First-principles data

We ran r2SCAN+D3(BJ) on the neutral Ta_{Mo} defect (site 2 of 2) in VMo₂TaS₈ [P3m1, trigonal] (36-atom cell, chemical potentials of the pure elements) and found that its defect formation energy is -0.62 eV.
When the Si_{Ga} defect (site 4 of 5) in In₃Ga₅Se₆S₂ [Pm, monoclinic] (substituted fraction x = 1/10) is calculated with PET-OMat-S+D3(BJ) (machine-learned potential), the substitution energy is 1.23 eV.
We ran HISS on the (010) surface of beta-B2O3 [Cmc21] (6.9 Å film) and found that its calculated smallest direct gap is 9.538 eV.
When a (110)-oriented surface of ZnSnBi₂ [I4̄2d, tetragonal] (film 9.1 angstroms in thickness) is calculated with SG4, the density of states within about 0.2 eV of the Fermi level is 0.108 states/eV per atom.
We ran PET-OMAD-S (machine-learned potential) on Ta₂Ru₃IrAl₂ [P4mm, tetragonal] and found that its volume is 14.4 Å³/atom.
When a (112̄0)-oriented surface of GaAlAs₂ [P3̄m1, trigonal] (film 7.5 angstroms in thickness) is calculated with DFT (LDA), the density of states within about 0.2 eV of the Fermi level is 0.306 states/eV per atom.
When the Hf_{Zr} defect (site 1 of 3) in Zr₅NbC₅ [C2/m, monoclinic] (substituted fraction x = 1/15) is calculated with DFT-r2SCAN, the density of states within about 0.4 eV of the Fermi level is 0.312 states/eV per atom.
When a (010)-oriented surface of In₂Ga₂STe₅ [Cm, monoclinic] (film 8.3 angstroms in thickness) is calculated with optPBE-vdW, the electron affinity is 4.20 eV.
When the Pd_{Au} defect in YAuGa₆ [P4/mmm, tetragonal] (substituted fraction x = 1/4) is calculated with DFT-PBEsol, the density of states within about 0.4 eV of the Fermi level is 0.278 states/eV per atom.
When Mg₃Sc₂SiO₈ [Cm, monoclinic] is calculated with DFT-HSE06, the volume is 10.9 Å³/atom.
When Ni substituting for Nb in fergusonite YNbO4 [C2/c] (1 in 4) is calculated with r2SCAN+rVV10, the substitution energy is 10.56 eV.
We ran optB88-vdW on a (101̄0)-oriented surface of LiInSe₂ (lithium indium selenide) [R3̄m, rhombohedral] (film 11.2 angstroms in thickness) (remark: doubtful: it includes the strain energy of another functional's geometry) and found that its surface energy is 0.86 J/m2.
We ran DFT (LDA) on the (100) surface of Ba2TeH2 [I4/mmm] (13.0 Å film) and found that its electron affinity is 2.07 eV.
We ran r2SCAN+SOC on the neutral N_{C} defect (next to 3 Ti and 3 W) in Ti₄WC₄N [R3̄m, rhombohedral] (40-atom host supercell) and found that its density of states within about 0.4 eV of the Fermi level is 0.269 states/eV per atom.
We ran SevenNet-0 (machine-learned potential) on the neutral Mg_{Pb} defect (site 1 of 2) in MgPb₄Se₅ [C2/m, monoclinic] (30-atom cell, chemical potentials of the pure elements) and found that its defect formation energy is -1.14 eV.
We ran TM on Cr substituting for Mo in V2WMoTe8 [P3m1] (1 in 4) (remark: doubtful: the moment doesn't fit the electron count, so bands are partly filled on this k-mesh) and found that its net spin moment of the cell is 7.608 μB and its largest spin moment on one atom is 1.676 μB.
We ran HSE12 on a sheet of GeP [R3m] (4 layers) (remark: doubtful) and found that its electron affinity is 4.31 eV.
When SnGa₄O₇ [Pmn2₁, orthorhombic] is calculated with DFT-HSE06, the calculated widest gap near the Fermi level is 3.886 eV and the calculated gap between filled and empty levels is 3.886 eV.
When the neutral V_{Bi} defect in Ca₂GaBi₄ [I4/mmm, tetragonal] (28-atom host supercell) is calculated with MS0, the density of states within about 0.4 eV of the Fermi level is 0.399 states/eV per atom.
We ran DFT-r2SCAN on the Mo_{Zr} defect (site 4 of 4) in ZrTiN₂ [P4mm, tetragonal] (25% Mo doping) and found that its lattice constant a is 3.112 Å, its lattice constant c is 17.56 Å, its mean distance from the doped site to its 6 nearest neighbours is 2.210 Å and its change in volume per atom is -2.742 %.
We ran mBJ on Si substituting for Al in ScAl2N3 [I-4m2] (1 in 10) (remark: doubtful) and found that its net spin moment of the cell is 0.468 μB and its largest spin moment on one atom is 0.055 μB.
When a 2D sheet of CoCl₃ (cobalt(III) chloride) [R3̄, rhombohedral] (3-layer stack) is calculated with DFT (LDA), the electron affinity is 5.68 eV.
We ran DFT-r2SCAN on a (110)-oriented surface of V₂NbTa₂C₅ [I4/mmm, tetragonal] (film 4.3 angstroms in thickness) and found that its work function is 3.44 eV.
We ran DFT-PBEsol on a (111)-oriented surface of Mg₂Rh₆C [Fm3̄m, cubic] (film 4.5 angstroms in thickness) and found that its surface energy is 2.18 J/m2.